Simulation summary

1. wurtzite cadmium(II) selenide: r2SCAN+rVV10 magnetization M 0.0 μB per atom
2. Al2 Ru1 [No. 139]: DFT (r2SCAN) incompressibility 185 GPa
3. beta-tantalum oxide nitride: hybrid DFT (HSE06) n-type Fermi surface complexity factor N_v*K* from HSE06 0.9, effective mass m* of electrons along the axis of smallest mass from the HSE06 hybrid functional 0.79 m₀, effective mass m* of electrons along the axis of largest mass from the HSE06 hybrid functional 1.10 m₀, smallest HSE06 direct gap between the first and second conduction bands near the band edge 0.48 eV, assured HSE06 conduction-band complexity factor 0.9, assured electron density-of-states effective mass (HSE06) 0.92 m₀
4. (0001)-oriented aluminium diboride surface [No. 191]: r2SCAN+rVV10 electron work function 4.9 eV